First-principles data

Calculations on Tl<sub>2</sub>AgSbBr<sub>6</sub> (P2<sub>1</sub>/c) with r2SCAN+rVV10 yield an average Bader charge of Tl of 0.71 e, an average Bader charge of Ag of 0.55 e, an average Bader charge of Sb of 1.40 e and an average Bader charge of Br of -0.56 e.

Calculations on BaAg2Ga2 (P4/nmm) with r²SCAN yield an average Bader charge of Ba of 1.28 e, an average Bader charge of Ag of -0.58 e and an average Bader charge of Ga of -0.06 e.